Computed values

r2SCAN gives the Sc-Rh-Sn compound Sc2RhSn6 (Cmmm, #65) a formation enthalpy of -0.4 eV/atom. r2SCAN+rVV10 predicts that TiP2Se6 (R3, #146) has an average net Bader charge per Ti atom of 1.72 e, an average net Bader charge per P atom of 0.40 e and an average net Bader charge per Se atom of -0.42 e. HSE06 gives barium rhodium molybdenum oxide (Ba3Rh2MoO9) (P63/mmc, #194) a calculated minimum direct band gap of 2.41 eV and a calculated band gap in the presence of spin-orbit coupling of 2.36 eV. r2SCAN+rVV10 predicts that C12H12NaO12Y (C2221, #20) has an average volume per atom of 10 Å^3/atom. r2SCAN gives SrMgPH (R-3m) a valence-band hole effective mass within the ab plane of 0.97 m0 and a hole eff. mass (c direction) of 0.83 m0. r2SCAN predicts that C14 Laves phase Fe2Ti (P63/mmc, #194) has an ε1 at 633 nm of -3.0 and an ε2 at 633 nm of 34. r2SCAN gives the Sr-Ca compound SrCa12 (I4/mmm, #139) an average net Bader charge per Sr atom of 1.22 e. r2SCAN+rVV10 predicts that C7H7NO3S (P-1, #2) has a stiffness matrix element C24 of -1.0 GPa, a stiffness matrix element C25 of 5.6 GPa, a stiffness matrix element C26 of 0.2 GPa, a stiffness matrix element C34 of 4.3 GPa, a stiffness matrix element C35 of 4.8 GPa and a stiffness matrix element C36 of 3.8 GPa. r2SCAN gives gadolinium tungstate (Pbcn, #60) an effective mass of electrons along the crystallographic c axis of 1.8 m0, an electron effective mass me* along the b direction of 2.0 m0 and an electron effective mass along a of 7.0 m0. r2SCAN gives CuS3O9 (Cc, #9) a stiffness matrix element C46 of -0.1 GPa. r2SCAN gives the La-Co-In compound La3CoIn (R-3c, #167) a lightness in the CIE L*a*b* color space of 78, a colour parameter a* of -3, a color parameter b* of 2 and a chroma in the CIE L*a*b* colour space of 4. r2SCAN+U predicts that calcium bismuth chromium oxide (CaBiCr2O8) (F222, #22) has a K/G of 3.10, a speed of sound (longitudinal) of 5.44 km s⁻¹, a shear wave velocity of 2.58 km s⁻¹, an average sound speed v_avg of 2.90 km s⁻¹, a TD of 360 K and an amorphous limit of the lattice thermal conductivity of 1.0 W/(m K). r2SCAN gives the Hf-Ni-Pt compound HfNi2Pt (P4/mmm, #123) a partial DOS of Hf 5d states at EF per eV and Hf atom of 0.083, a partial DOS of Ni 3d states at EF per eV and Ni atom of 0.15 and a partial DOS of Pt 5d states at EF per eV and Pt atom of 0.018. r2SCAN+rVV10 predicts that Y6Bi3Sb2Te (C2/m) has a σ_abs/V for a small spherical nanoparticle in water at λ = 400–700 nm of 11 μm²/μm³ and a σ_abs/V for a small spherical nanoparticle in water at λ = 700–1350 nm of 4.0 μm²/μm³. r2SCAN+U predicts that NaMn3(CO3)4 (R32) has a partial DOS of Mn 3d states at EF per eV and Mn atom of 0.74, a partial DOS of C 2p states at EF per eV and C atom of 0.016 and a partial DOS of O 2p states at EF per eV and O atom of 0.22. r2SCAN predicts that the Zr-Co-Cu compound Zr2CoCu (Fm-3m, #225) has an imaginary part of the interband dielectric function at 0.5 eV of 28, an imaginary part of the interband dielectric function at 0.75 eV of 48, an imaginary part of the interband dielectric function at 1 eV of 36, an imaginary part of the interband dielectric function at 1.25 eV of 25, an imaginary part of the interband dielectric function at 1.5 eV of 18 and an imaginary part of the interband dielectric function at 2 eV of 14.